ωB97M-V//ωB97X-D3(BJ) predicts that gaseous Hf(NMe2)(OMe) (name: (dimethylamido)(methoxo)hafnium) has a ground-state spin multiplicity of 1. optB88-vdW//rev-vdW-DF2 predicts that the reaction Mo(CH2CHCH2)Cp(CO)2* → Mo(CH2CCH2)Cp(CO)2* + H* on Mo(321) (remark: the same calculation in rev-vdW-DF2 missed its lab check; the barrier may be too low, as DFT didn't follow the whole path; the barrier may be far too high, as the path may not begin at the reactant's lowest pose) has an activation barrier from the adsorbed reactant of 0.54 eV and an energy of the transition state relative to the gas-phase reactant of -4.64 eV.